Computed values

crystal	space group	case	theory	remark	result
RhAl	#221	Pd incorporated on the Al sublattice, chemical potentials bounded by the elemental phases or spontaneous vacancy formation, competing compounds not considered	PBEsol on r²SCAN geometries	not checked against measurements; may not be converged with the cell's size	Pd impurity formation energy in the Rh-rich limit, referenced to bulk Pd -0.30 eV; Pd impurity formation energy in the Al-rich limit, referenced to bulk Pd 1.64 eV
FE Hf0.5Zr0.5O2(111) (Pca2_1) between (111)-oriented iridium plates with no voltage across them	-	6 cation planes thick, ordered alloy, fcc Ir strained to fit the film, abrupt single-domain model, polarization counted from cubic fluorite, with 1/2 N added for each outermost cation at its top interface, polarized toward the top interface, at the interface that the polarization points toward	r²SCAN+rVV10	not checked against measurements	surface density of contacts between the film's Hf and the electrode's Ir 13.3 per nm²; shortest Hf(film)–Ir(electrode) distance 2.86 Å; mean separation of film Hf and electrode Ir atoms in contact across the interface 3.40 Å; surface density of contacts between the film's Zr and the electrode's Ir 13.3 per nm²; shortest Zr(film)–Ir(electrode) distance 3.05 Å; mean separation of film Zr and electrode Ir atoms in contact across the interface 3.39 Å
isolated Ge atom adsorbed on the basal plane of single-layer 1T-PtS2	-	-	transition-state theory on HSE06//r²SCAN+rVV10 with r²SCAN+rVV10's prefactor	the same calculation in r2SCAN+rVV10 missed its lab check on barriers	adatom hop rate per path along the easy diffusion direction at 25 °C 7.1e+10 s⁻¹
amorphous In-Zn mixed oxide with a molar In-to-Zn ratio of 2:1	-	O atom (of a hydroxyl; neighbours In at 2.08 Å (which has 5 O), In at 2.10 Å (5 O); H at 0.997 Å; 1.0 Å from the defect) at interstitial H (charge +1; as a hydroxyl; nearest metals Zn at 2.5 Å, In at 2.6 Å, In at 2.7 Å, In at 3.1 Å and Zn at 3.1 Å), broadened by 1 eV, energy scale aligned to the experimental peak of ZnO	r²SCAN with half a core hole	such values missed their lab check; a learned potential made the glass; includes a lasting rearrangement of the glass	rising-edge energy at 0.25 Mb in the O K-edge absorption spectrum 532.27 eV; center of gravity of the O K-edge absorption from 528 to 548 eV 540.14 eV; position of the 1st of 2 absorption peaks at the O K edge 533.9 eV; photon energy of O K-edge absorption peak 2 of 2 541.2 eV
a shorted capacitor of wurtzite Al0.67Sc0.33N (0001) on Mo(110) and under Al(111)	-	8 cation planes thick, ordered alloy with zigzag chains of the rarer cation, bcc Mo and fcc Al strained to fit the film, abrupt single-domain model, at the bottom electrode	PBEsol with a finer k-mesh on r²SCAN+rVV10 geometries	the same calculation in r2SCAN+rVV10 missed its lab check; an electrode reconstructed; includes any change in the interface's bonding	ΔΦ_B for electrons (P away from electrode − P toward electrode) -0.41 eV
amorphous multicomponent oxide with In, Ga and Zn cations in a mole ratio of 1:4:1	-	In atom (bonded to 6 O; 3.57 Å from the defect) at an O vacancy holding one H (charge +1; as H on metal; the missing O was bonded to 1 In and 2 Ga; nearest metals Ga at 2.0 Å, In at 2.1 Å, Ga at 2.2 Å, Ga at 3.1 Å and In at 3.6 Å)	DFT-r2SCAN	not checked against measurements; a learned potential made the glass; without the cell's charged background, about 0.2 eV higher per unit of positive charge; with the core hole its sign may differ	initial-state contribution to the In 1s binding energy shift from the average over In atoms in the defect-free film -0.37 eV; initial-state In 1s core-level binding energy shift relative to the same atom in the defect-free structure -0.11 eV
MnCl2(10-14) facet	-	reaction Mn(NMe2)2* → Mn vacancy + Mn(NMe2)2(g) at a top Mn atom (originally bonded to 5 Cl), surface unit cell of 1.58 nm²	ωB97M-V//r²SCAN+rVV10	not checked against measurements	etch product desorption energy 3.82 eV
α-cristobalite SiO2(101) surface with 4.9 single silanol groups per nm²	-	band of the O-H stretch of hydrogen-bonded OH bonded to Hf and Si (one mode per cell) at the reacting site after the step O-HfCl3* + H2O2 → O-HfCl2(OOH)* + HCl (earlier: HfCl4 binds at O-H and loses Cl as HCl), 1.6 nm² supercell	rev-vdW-DF2	such values missed their lab check in r2SCAN+rVV10; the product may have lower forms	harmonic vibrational frequency 3316 cm⁻¹
antipolar orthorhombic (Pbca) HfO2 with Ca on 3.12% of the cation sites and W on 3.12% of the cation sites	-	stress-free, one quasi-random Hf30CaWO64 cell	HSE06 on r²SCAN+rVV10 geometries	not checked against measurements	relative energy (polar Pca2_1 phase = 0) -13.0 meV per formula unit
Bi	#166	cleavage on the (11-20) plane, A7, stepped fracture path, surface cell a = 7.85 Å, b = 8.69 Å, γ = 108°	DFT-r2SCAN	not checked against measurements; may depend on the slab's thickness	relaxed W_sep (two-surface total, lowest-energy r2SCAN geometry found) 0.845 J m-2
protonolysis reaction IrF5I(g) + HI(g) → IrF4I2(g) + HF(g)	-	-	ωB97X-D3(BJ)	-	transition-state entropy at 298 K and 1 bar (relative to the separated reactants, quartet path, step 2 of 2) -126.6 J/(mol K); zero-point contribution to the transition-state enthalpy (relative to the separated reactants, quartet path, step 2 of 2) 11.4 kJ/mol
HfZrO4	#7	Sc incorporated on the Hf sublattice adjacent to interstitial H, total magnetic moment 1 μB for q = +1 and 0 μB for q = 0, metastable configuration at q = +1	HISS	such values missed their lab check	vertical transition energy for radiative electron capture, initial charge state +1 4.03 eV